First-principles data

WHfO5 (Pm), sheared by +2.4% between the [010] and [001] axes
functional: AM05
conduction-band effective mass: 0.68 m₀